Relaxed structures from a DFT study of SiH2I adsorbed on Ru/Si-terminated CsCl-type RuSi(110) precovered with 12.3 O per nm²

They can include metastable forms and reference structures, such as a clean host or a free molecule. Learned potentials proposed many of the starting structures, and made any amorphous part.

A slab (H2IO12Ru32Si33), relaxed in rev-vdW-DF2 with the first 32 atoms held:
80
Lattice="10.1525 0 0 -3.3842 9.5719 0 0 0 22.5" pbc="T T F"
Ru 0.846 1.196 6
Si 3.384 1.196 6
Ru 5.922 1.196 6
Si 8.46 1.196 6
Si 0 3.59 6
Ru 2.538 3.59 6
Si 5.076 3.59 6
Ru 7.614 3.59 6
Ru -0.846 5.982 6
Si 1.692 5.982 6
Ru 4.23 5.982 6
Si 6.768 5.982 6
Si -1.692 8.375 6
Ru 0.846 8.375 6
Si 3.384 8.375 6
Ru 5.922 8.375 6
Si 0 0 8.072
Ru 2.538 0 8.072
Si 5.076 0 8.072
Ru 7.614 0 8.072
Ru -0.846 2.393 8.072
Si 1.692 2.393 8.072
Ru 4.23 2.393 8.072
Si 6.768 2.393 8.072
Si -1.692 4.786 8.072
Ru 0.846 4.786 8.072
Si 3.384 4.786 8.072
Ru 5.922 4.786 8.072
Ru -2.538 7.179 8.072
Si 0 7.179 8.072
Ru 2.538 7.179 8.072
Si 5.076 7.179 8.072
Ru 0.846 1.225 10.04
Ru 7.604 3.598 10.032
Ru 4.239 5.964 10.041
Ru 5.868 8.395 10.04
Si 3.324 1.224 10.099
Ru 5.924 1.171 10.062
Si 0.056 3.59 10.114
Ru 2.545 3.586 10.057
Si 5.061 3.629 10.136
Si 1.739 5.931 10.104
Ru -0.832 5.963 10.098
Ru 0.854 8.346 10.137
Si 3.412 8.343 10.091
Si 8.505 1.181 10.247
Si 6.713 6.009 10.208
Si -1.799 8.42 10.157
Si 6.968 2.309 12.044
Ru 2.485 0.008 12.089
Ru 4.417 2.234 12.123
Ru -0.806 2.69 12.126
Ru 0.872 4.837 12.146
Ru 2.556 7.078 12.081
Ru -2.525 7.201 12.062
Ru 6.099 4.659 12.2
Si 1.575 9.364 12.292
Ru 3.943 9.484 12.258
Si -1.681 4.969 12.351
Si -0.083 7.214 12.459
O 9.218 0.723 12.986
O 4.256 7.58 13.011
O 2.838 1.683 13.225
O 2.514 5.399 13.245
O 4.707 3.726 13.444
O 0.656 3.268 13.468
O -0.884 6.075 13.524
O 0.688 8.387 13.497
Si -2.971 9.503 13.532
Si 5.497 6.657 13.603
O 6.572 7.957 14.054
Si 3.6 4.638 14.245
Si 1.769 2.365 14.257
Si 6.681 0.45 14.614
O 0.97 1.001 14.774
O 4.59 5.836 14.832
H 5.259 0.555 15.058
O 2.684 3.511 15.08
H 3.964 8.952 15.419
I 7.604 2.59 15.536

A slab (H2IO12Ru32Si33), relaxed in rev-vdW-DF2 with the first 32 atoms held:
80
Lattice="10.1525 0 0 -3.3842 9.5719 0 0 0 22.5" pbc="T T F"
Ru 0.846 1.196 6
Si 3.384 1.196 6
Ru 5.922 1.196 6
Si 8.46 1.196 6
Si 0 3.59 6
Ru 2.538 3.59 6
Si 5.076 3.59 6
Ru 7.614 3.59 6
Ru -0.846 5.982 6
Si 1.692 5.982 6
Ru 4.23 5.982 6
Si 6.768 5.982 6
Si -1.692 8.375 6
Ru 0.846 8.375 6
Si 3.384 8.375 6
Ru 5.922 8.375 6
Si 0 0 8.072
Ru 2.538 0 8.072
Si 5.076 0 8.072
Ru 7.614 0 8.072
Ru -0.846 2.393 8.072
Si 1.692 2.393 8.072
Ru 4.23 2.393 8.072
Si 6.768 2.393 8.072
Si -1.692 4.786 8.072
Ru 0.846 4.786 8.072
Si 3.384 4.786 8.072
Ru 5.922 4.786 8.072
Ru -2.538 7.179 8.072
Si 0 7.179 8.072
Ru 2.538 7.179 8.072
Si 5.076 7.179 8.072
Ru 0.867 1.202 10.037
Ru 2.549 3.58 10.049
Ru 7.543 3.593 10.021
Ru 5.978 1.14 10.125
Si 3.371 1.222 10.145
Si 0.047 3.566 10.098
Si 1.72 5.93 10.078
Ru -0.842 5.963 10.071
Ru 4.226 5.974 10.052
Si -1.775 8.431 10.098
Ru 0.876 8.382 10.063
Ru 5.884 8.397 10.067
Si 5.03 3.638 10.158
Si 6.695 5.997 10.17
Si 8.533 1.191 10.273
Si 3.452 8.364 10.263
Ru 2.431 7.015 12.05
Ru -2.506 7.242 12.027
Ru -0.798 9.51 12.003
Si 6.908 2.4 12.057
Ru -0.91 2.7 12.063
Ru 0.88 4.816 12.109
Ru 4.407 2.286 12.186
Ru 6.045 4.615 12.214
Si -1.595 5.01 12.248
Si 1.764 9.394 12.206
Si -0.016 7.263 12.444
Ru 7.709 0.253 12.527
O 3.985 7.788 13.214
O 2.796 1.523 13.298
O 0.628 3.177 13.33
O 6.234 6.329 13.34
O 2.337 5.423 13.4
O 0.819 8.465 13.448
O 4.554 3.874 13.479
O -0.914 6.18 13.472
Si 9.656 0.091 13.965
Si 1.661 2.277 14.197
Si 5.058 7.069 14.208
Si 3.404 4.642 14.362
O 0.669 1.028 14.742
Si 6.751 0.979 14.652
H 5.311 1.398 14.688
O 5.906 8.324 14.929
O 2.532 3.41 15.094
O 4.252 5.888 15.085
I 7.776 3.023 15.726
H 3.486 9.469 15.681

A slab (O12Ru32Si32), relaxed in rev-vdW-DF2 with the first 32 atoms held:
76
Lattice="10.1525 0 0 -3.3842 9.5719 0 0 0 22.5" pbc="T T F"
Ru 0.846 1.196 6
Si 3.384 1.196 6
Ru 5.922 1.196 6
Si 8.46 1.196 6
Si 0 3.59 6
Ru 2.538 3.59 6
Si 5.076 3.59 6
Ru 7.614 3.59 6
Ru -0.846 5.982 6
Si 1.692 5.982 6
Ru 4.23 5.982 6
Si 6.768 5.982 6
Si -1.692 8.375 6
Ru 0.846 8.375 6
Si 3.384 8.375 6
Ru 5.922 8.375 6
Si 0 0 8.072
Ru 2.538 0 8.072
Si 5.076 0 8.072
Ru 7.614 0 8.072
Ru -0.846 2.393 8.072
Si 1.692 2.393 8.072
Ru 4.23 2.393 8.072
Si 6.768 2.393 8.072
Si -1.692 4.786 8.072
Ru 0.846 4.786 8.072
Si 3.384 4.786 8.072
Ru 5.922 4.786 8.072
Ru -2.538 7.179 8.072
Si 0 7.179 8.072
Ru 2.538 7.179 8.072
Si 5.076 7.179 8.072
Ru 0.84 1.228 10.044
Ru 5.907 1.175 10.036
Ru 7.593 3.594 10.037
Ru 4.237 5.963 10.045
Ru 5.908 8.371 10.026
Si 3.336 1.234 10.101
Si 0.056 3.591 10.13
Ru 2.55 3.588 10.055
Si 1.739 5.933 10.107
Ru -0.836 5.953 10.081
Si 3.419 8.34 10.074
Si 8.508 1.187 10.238
Si 5.062 3.618 10.153
Si 6.721 6.007 10.216
Ru 0.841 8.337 10.156
Si -1.768 8.427 10.158
Si 6.957 2.248 12.028
Ru 2.498 0.031 12.094
Ru 4.451 2.23 12.144
Ru -0.835 2.713 12.142
Ru 0.87 4.848 12.147
Ru 2.567 7.099 12.094
Ru -2.502 7.218 12.055
Ru 4.037 9.422 12.104
Ru 6.111 4.677 12.222
Si 1.642 9.425 12.304
Si -1.661 5.016 12.36
Si -0.013 7.295 12.481
O 9.186 0.708 12.978
O 4.227 7.654 13.106
O 2.774 1.753 13.155
O 2.543 5.383 13.211
O 0.6 3.313 13.515
O 4.755 3.72 13.488
O -0.858 6.169 13.51
O 0.769 8.47 13.524
Si -2.977 9.514 13.517
Si 5.488 6.681 13.607
O 6.595 7.962 14.044
Si 1.743 2.396 14.244
Si 3.616 4.638 14.238
O 0.952 1.022 14.753
O 4.585 5.85 14.833
O 2.682 3.52 15.067
